Computed values

Within r2SCAN meta-GGA, BaCo3N2 [P-3m1] (remark: the magnetic order is undecided) is found to have a total magnetic moment per atom of 0.00 μB per atom.

tetragonal VCr₄ [#87] was studied in r2SCAN meta-GGA, where its total magnetic moment per atom equals 0.00 μB per atom.

Within HSE06 hybrid DFT, Zn5GeF12 [C2/m] is found to have a total magnetic moment per atom of 0.00 μB per atom.

Within r2SCAN meta-GGA, TaO2F [P3121] is found to have a total magnetic moment per atom of 0.00 μB per atom.

Within HSE06 hybrid DFT, monoclinic Ga₂SiO₅ [#11] is found to have a total magnetic moment per atom of 0.00 μB per atom.

Na3Li(C2O4)2 [P1] was studied in r²SCAN+rVV10, where its total magnetic moment per atom equals 0.00 μB per atom.

LiCo2Al [I4/mmm] was studied in r2SCAN meta-GGA, where its total magnetic moment per atom equals 0.63 μB per atom.

LiMg2ZnInO5 [Cm] was studied in r2SCAN meta-GGA, where its total magnetic moment per atom equals 0.00 μB per atom.